According to the Bethe-Salpeter equation (on r²SCAN's bands), NaN5 (C2/c) (gap: G0W0) has an Eb^BSE (lowest singlet exciton) of 3.976 eV, an energy of the first bright exciton relative to the lowest singlet exciton of 995 meV, an offset above S1 of the lowest singlet exciton that is not optically dark of 0.000 meV, a total oscillator strength per unit volume of the lowest-energy bright exciton of 0.64 per nm³, an oscillator strength of the first bright exciton along its strongest polarization direction of 1.9 per nm³ and an exciton singlet–triplet splitting of 872.7 meV.
According to the Bethe-Salpeter equation (on r²SCAN's bands), As2Cl5 (P-1) has an Eb^BSE (lowest singlet exciton) of 1.742 eV, an offset above S1 of the lowest singlet exciton that is not optically dark of 451 meV and an exciton singlet–triplet splitting of 1407.3 meV.
At the the Bethe-Salpeter equation (on r²SCAN's bands) level, Cs4CuTa3F22 (P-1) shows an Eb^BSE (lowest singlet exciton) of 4.953 eV, an offset above S1 of the lowest singlet exciton that is not optically dark of 1752 meV and an exciton singlet–triplet splitting of 764.9 meV.
At the the Bethe-Salpeter equation (on r²SCAN's bands) level, Ba8PtHf7O24 (P-3m1) shows an Eb^BSE (lowest singlet exciton) of 1.890 eV, an offset above S1 of the lowest singlet exciton that is not optically dark of 1540 meV and an exciton singlet–triplet splitting of 379.1 meV.
At the the Bethe-Salpeter equation (on r²SCAN's bands) level, Sb2O2(SO4) (C2/c) (gap: G0W0) shows an Eb^BSE (lowest singlet exciton) of 0.932 eV, an energy of the first bright exciton relative to the lowest singlet exciton of 234 meV, an offset above S1 of the lowest singlet exciton that is not optically dark of 234 meV, a total oscillator strength per unit volume of the lowest-energy bright exciton of 0.36 per nm³, an oscillator strength of the first bright exciton along its strongest polarization direction of 1.1 per nm³ and an exciton singlet–triplet splitting of 529.0 meV.
According to the Bethe-Salpeter equation (on r²SCAN's bands), Ca2NiTiO5 (P2_1/m) has an Eb^BSE (lowest singlet exciton) of 0.814 eV, an offset above S1 of the lowest singlet exciton that is not optically dark of 814 meV and an exciton singlet–triplet splitting of 697.6 meV.
According to the Bethe-Salpeter equation (on r²SCAN's bands), GeSe2 (I4_1/acd) has an Eb^BSE (lowest singlet exciton) of 0.149 eV, an energy of the first bright exciton relative to the lowest singlet exciton of 111 meV, an offset above S1 of the lowest singlet exciton that is not optically dark of 111 meV and an exciton singlet–triplet splitting of 27.5 meV.
According to the Bethe-Salpeter equation (on r²SCAN's bands), KAuS (Pnma) has an Eb^BSE (lowest singlet exciton) of 0.639 eV, an energy of the first bright exciton relative to the lowest singlet exciton of 67 meV, an offset above S1 of the lowest singlet exciton that is not optically dark of 67 meV, a total oscillator strength per unit volume of the lowest-energy bright exciton of 3.76 per nm³, an oscillator strength of the first bright exciton along its strongest polarization direction of 11.3 per nm³ and an exciton singlet–triplet splitting of 72.8 meV.
According to the Bethe-Salpeter equation (on r²SCAN's bands), Ba4YBi2NbO12 (P2/m) (gap: G0W0) has an Eb^BSE (lowest singlet exciton) of 0.406 eV, an energy spacing from the lowest singlet (S1) to the first bright excitonic state of 0.000 meV, an offset above S1 of the lowest singlet exciton that is not optically dark of 0.000 meV, a total oscillator strength per unit volume of the lowest-energy bright exciton of 1.39 per nm³, an oscillator strength of the first bright exciton along its strongest polarization direction of 4.2 per nm³ and an exciton singlet–triplet splitting of 88.8 meV.
At the the Bethe-Salpeter equation (on r²SCAN's bands) level, BNH (Cm) shows an Eb^BSE (lowest singlet exciton) of 1.179 eV, an energy of the first bright exciton relative to the lowest singlet exciton of 0.000 meV, an offset above S1 of the lowest singlet exciton that is not optically dark of 0.000 meV, a total oscillator strength per unit volume of the lowest-energy bright exciton of 9.47 per nm³, an oscillator strength of the first bright exciton along its strongest polarization direction of 28.4 per nm³ and an exciton singlet–triplet splitting of 148.4 meV.
According to the Bethe-Salpeter equation (on r²SCAN's bands), PdRe2O8 (P-4) has an Eb^BSE (lowest singlet exciton) of 1.710 eV, an energy of the first bright exciton relative to the lowest singlet exciton of 237 meV, an offset above S1 of the lowest singlet exciton that is not optically dark of 237 meV, a total oscillator strength per unit volume of the lowest-energy bright exciton of 0.14 per nm³, an oscillator strength of the first bright exciton along its strongest polarization direction of 0.2 per nm³ and an exciton singlet–triplet splitting of 410.8 meV.
At the the Bethe-Salpeter equation (on r²SCAN's bands) level, NH4Na2Tl3Be2InAlF14 (P1) shows an Eb^BSE (lowest singlet exciton) of 1.138 eV, an exciton singlet–triplet splitting of 1388.6 meV, an oscillator strength of the first bright exciton along its strongest polarization direction of 4.7 per nm³, a total oscillator strength per unit volume of the lowest-energy bright exciton of 1.58 per nm³, an offset above S1 of the lowest singlet exciton that is not optically dark of 0.000 meV and an energy of the first bright exciton relative to the lowest singlet exciton of 0.000 meV.